DFT results

Q: What does SCAN give for CuNbN₂ (space group R3̄m, rhombohedral)?
A: The theoretical density is 6.21 g/cm3.

Q: What does r²SCAN give for ScGa2N3 (space group R3m)?
A: The computed E_g (direct) is 2.78 eV.

Task: estimate the HSE06 result for KBa2BiFe4O10 (space group P63mc).
Answer: computed E_g (direct) 3.73 eV

Q: What does r²SCAN give for ScPtAl (space group I4mm, tetragonal)?
A: The atomic volume is 17.3 A^3/atom.

Task: estimate the r²SCAN result for a (001)-oriented surface of LiScO₂ (lithium scandium oxide) (space group I4₁/amd, tetragonal).
Answer: E_vac − E_VBM 5.02 eV

Q: What does r²SCAN+U give for BaLaCoRuO₆ (space group P1̄, triclinic)?
A: The atomic volume is 13.1 A^3/atom.

Task: estimate the r²SCAN result for HfV₆Rh (space group P1, triclinic).
Answer: atomic volume 14.4 A^3/atom

Q: What does r²SCAN+rVV10 give for the (20-21) surface of MoCrRh6 (space group P-6m2)?
A: The surface energy is 2.94 J/m^2.

Task: estimate the r²SCAN+DMFT at 600 K with a fixed double counting result for La₁₀ThCoNiSb₁₁ (space group P1, triclinic) (double counting: fixed, bands: r2scan, kelvin: 600).
Answer: magnetic-ion PDOS normalized to the total DOS at the poorer DMFT gap edge (0 when the gap is absent or determined by a wide band) 0.00 %

Task: estimate the r²SCAN+rVV10 result for AgGa₄P₃Se₂ (space group R3̄m, rhombohedral).
Answer: atomic volume 21.1 A^3/atom

Task: estimate the r²SCAN+U result for BaGe₂VO₆ (space group C2/c, monoclinic).
Answer: atomic volume 13.6 A^3/atom

Task: estimate the spin-polarised G₀W₀@HSE06 result for CrSeI (space group Pmmn, orthorhombic) (start: HSE06).
Answer: energy of the lowest unoccupied d state relative to the CBM (G0W0 on HSE06) 0.00 eV

Q: What does r²SCAN give for Ba₂Sc₂Se₅ (space group P1̄, triclinic)?
A: The net magnetic moment μ is 0.00 μB per atom.

Task: estimate the r²SCAN0 result for LiBePO2F4 (space group Fdd2).
Answer: computed E_g (direct) 9.39 eV, theoretical density 1.85 g/cm3 and E_hull (compound itself excluded from the hull) 91 meV atom⁻¹

Q: What does r²SCAN give for K36CrAg17Sb18 (space group P-1)?
A: The computed band gap E_g is 1.05 eV.

Task: estimate the diffusion Monte Carlo on cohesion (with LDA's fixed nodes, against r²SCAN) result for YAlCO (space group P63mc).
Answer: change in cohesive energy on going from DFT to diffusion QMC 0.06 eV atom⁻¹